Calculations on Mg2HgZn2Se5 (space group R3m) (+1% uniaxial strain along [11-20]) with r2SCAN meta-GGA yield a lowest zone-center optical phonon frequency (negative if imaginary) of 20.68 cm-1.

Calculations on CsRb2Ir3S6 (space group Cm) (+2% biaxial strain in the (001) plane) with r2SCAN meta-GGA yield a lowest zone-center optical phonon frequency (negative if imaginary) of 70.94 cm-1.

With DFT (PBEsol), we obtain for cubic Ge₅SiN₈ (space group F4̄3m) (-1.5% biaxial strain in the (111) plane) a lowest zone-center optical phonon frequency (negative if imaginary) of 145.4 cm-1, a direction-averaged lattice contribution to the thermal conductivity at 300 K of 55.32 W m⁻¹ K⁻¹, a phonon thermal conductivity κ_ph in the plane normal to c at 300 K of 55.13 W m⁻¹ K⁻¹, a c-axis component of the lattice thermal conductivity tensor at 300 K of 55.71 W m⁻¹ K⁻¹ and an average lattice thermal conductivity of the isotopically pure crystal at 300 K of 58.88 W m⁻¹ K⁻¹.

With DFT (PBEsol), we obtain for trigonal Mg₂SiO₄ (dimagnesium silicate) (space group P3̄m1) (+0.5% biaxial strain in the (0001) plane) a lowest zone-center optical phonon frequency (negative if imaginary) of 147.2 cm-1, a direction-averaged lattice contribution to the thermal conductivity at 300 K of 7.601 W m⁻¹ K⁻¹, a phonon thermal conductivity κ_ph in the plane normal to c at 300 K of 5.189 W m⁻¹ K⁻¹, a c-axis component of the lattice thermal conductivity tensor at 300 K of 12.43 W m⁻¹ K⁻¹ and an average lattice thermal conductivity of the isotopically pure crystal at 300 K of 7.729 W m⁻¹ K⁻¹. As measured, unstrained Mg2SiO4 (Pnma) has a thermal conductivity of 0.034 W/(cm K) (ceramic, 298 K, sintered, bulk density 2.8 g/cm3). As measured, unstrained Mg2SiO4 (forsterite, Pnma) has a thermal conductivity of 3 W/(m K) (ceramic, approximate typical value) and a thermal conductivity of 3.35 W/(m K) (298 K, substrate ceramic).

With PET-OMat-S (machine-learned potential), we obtain for hexagonal LaCuSb (space group P6₃/mmc) a lowest zone-center optical phonon frequency (negative if imaginary) of 21.76 cm-1.

With PET-OMat-S (machine-learned potential), we obtain for Ta2GaB (space group P63/mmc) a lowest zone-center optical phonon frequency (negative if imaginary) of 60.01 cm-1.

With DFT (PBEsol), we obtain for tetragonal Ru₂Ga₃ (space group I4/mmm) a lowest zone-center optical phonon frequency (negative if imaginary) of 111.4 cm-1, a ρ_ab (phonon-limited, 300 K) of 18.43 micro-ohm cm, an e-ph resistivity at 300 K (I ∥ c) of 42.43 micro-ohm cm, an electron-phonon coupling parameter of 0.433 and an electronic mean free path at T = 300 K of 6.739 nm.

Calculations on trigonal CaMn₂As₂ (space group P3̄m1) (+3% biaxial strain in the (0001) plane, other dimensions held) with r2SCAN meta-GGA (remark: not the ground state) yield a lowest zone-center optical phonon frequency (negative if imaginary) of 87.25 cm-1.

Calculations on tetragonal ScPtPd₂ (space group P4/mmm) (at 15 GPa) with PET-OMat-S (machine-learned potential) yield a lowest zone-center optical phonon frequency (negative if imaginary) of 143.3 cm-1.

With SevenNet-l3i5 (machine-learned potential), we obtain for Mn4BC (space group I422) a lowest zone-center optical phonon frequency (negative if imaginary) of -406.0 cm-1.

Calculations on tetragonal CsRbCd₂P₂ (space group P4mm) (+1.6% biaxial strain in the (001) plane, other dimensions held) with r2SCAN meta-GGA yield a lowest zone-center optical phonon frequency (negative if imaginary) of 58.47 cm-1.

With HSE06 hybrid DFT, we obtain for WC-type tantalum(IV) carbide (space group P6̄m2) (+2.25% shear strain between [11-20] and [1-100]) a lowest zone-center optical phonon frequency (negative if imaginary) of 505.6 cm-1.